Calculated properties

Compound	Space group	System	Functional	Remark	Result	expt.
B1 Cu1 La1 N1	P4/nmm	-	PET-OMAD-S (machine-learned potential)	-	elastic tensor component C11 47.89 GPa; elastic tensor component C12 247.3 GPa; elastic tensor component C13 87.42 GPa; elastic tensor component C33 238.0 GPa; elastic tensor component C44 21.07 GPa	-
Al1 Ni4 Y1	Cmmm	-	MACE-MPA-0 (machine-learned potential)	-	lowest zone-centre optic mode frequency (negative when imaginary) 101.4 cm⁻¹	-
Al3 Ni1 Rh1 Ru1	P4mm	-	r²SCAN+rVV10	-	volume per atom 12.7 Å³/atom	-
Ni2 Sb1 Sn1	P6̄m2	+2.4% biaxial strain in the (0001) plane	r2SCAN	-	density of states N(E) averaged over approximately EF ± 0.2 eV 0.473 states/eV per atom; average Fermi velocity 6.910 10⁵ m/s; intraband plasma frequency ωp (isotropic average) 6.306 eV; ωp (basal plane) 7.001 eV; ωp ∥ c 4.612 eV; directionally averaged resistivity–mean free path product 9.970 10⁻¹⁶ Ω m²	-
CsLi2SeCl	I4mm	-	PBEsol	-	calculated direct band gap 3.205 eV	-
Hf3TiP4	P3m1	-	r2SCAN	-	ΔEf -1.40 eV/atom	-
Ca1 Cd1 Se4 Zn2	Pmm2	-	PBEsol	doubtful	orientationally averaged electronic relative permittivity εr,∞ 6.521; zero-frequency electronic refractive index (directional average) 2.554	-
Al4 Ba2 Ga3 In1 Sr2	I4mm	-	r2SCAN	-	volume per atom 27.4 Å³/atom	-
Ba2 Hf1 S4	I4/mmm	-	r2SCAN	-	volume per atom 27.5 Å³/atom	-
ZrSnPt6	Fm-3m	-	TM	-	density of states N(E) averaged over approximately EF ± 0.4 eV 0.281 states/eV per atom; excess enthalpy over a mechanical mixture of Pm3̄m ZrPt₃ and Pm3̄m SnPt₃ 30.89 meV atom⁻¹	-
F1 Na2 O2 Rh1	P3̄m1	-	HSE06	-	calculated Eg 3.46 eV	-
Ga4P3As	Amm2	-	optB86b-vdW	-	volume per atom 21.1 Å³/atom	-
Cu2HgBrCl2I	P1	+0.8% biaxial strain in the (001) plane	r²SCAN+rVV10+SOC	-	calculated direct band gap 0.570 eV	-
Ni2 O6 Sb1 Sc1	R3	-1.5% biaxial strain in the (11-20) plane	r2SCAN	not the ground state	calculated Eg 2.29 eV	-
InBiSbTe	P-1	-	r²SCAN-L	-	density of states N(E) averaged over approximately EF ± 0.4 eV 0.319 states/eV per atom	-
NaAuSrSe2	P2/c	-	HSE06	-	calculated Eg 3.03 eV	-
Al1 Au3	P6₃/mmc	-	HSE06	-	ΔEf -0.21 eV/atom	-
C2 Ta1 Ti1	P3̄m1	-	r2SCAN	-	ρph(300 K) in the ab plane 28.55 micro-ohm cm; ρc (phonon-limited, 300 K) 25.71 micro-ohm cm; electron-phonon coupling parameter 0.659; electron mean free path at 300 K 5.306 nm	-
Ag1 Ga1 Pt2	P4/mmm	-	WC	-	density of states N(E) averaged over approximately EF ± 0.2 eV 0.232 states/eV per atom; average Fermi velocity 10.48 10⁵ m/s	-
21R-SiC	-	-	PET-OMAD-S (machine-learned potential)	-	κl,avg (300 K) 380.3 W/(m K); κ_lat ⊥ c at 300 K 415.9 W/(m K); κL,c(300 K) 309.3 W/(m K); lattice thermal conductivity (κxx + κyy + κzz)/3 at 300 K with one isotope per element 427.4 W/(m K)	SiC (4H, P63mc): thermal conductivity = 345 W/(m K) (single crystal, along c, 300 K, semi-insulating); SiC (6H, P63mc): thermal conductivity = 4.9 W/(cm K) (in the basal plane, 298 K); SiC (hexagonal (listed as wurtzite), P63mc): thermal conductivity = 4.9 W/(cm K)
Co1 La1 Y1	Immm	at 8 GPa	r²SCAN-L	doubtful: the average over energy may be far from the value at the Fermi level itself, and can even change the other way	density of states N(E) averaged over approximately EF ± 0.2 eV 0.889 states/eV per atom	-
LaPdGa	P-6m2	-	PBEsol	-	elastic tensor component C13 63.48 GPa; elastic tensor component C33 70.90 GPa; elastic tensor component C44 22.93 GPa; intraband plasma frequency ωp (isotropic average) 4.754 eV; ωp (basal plane) 4.976 eV; ωp ∥ c 4.274 eV	-
H1 Lu1 O1 Se1	P2₁/m	-	MACE-MPA-0 (machine-learned potential)	-	volume per atom 16.0 Å³/atom	-
Ti2SnN	P63/mmc	-	MS-B86bl	-	density of states N(E) averaged over approximately EF ± 0.2 eV 0.680 states/eV per atom	-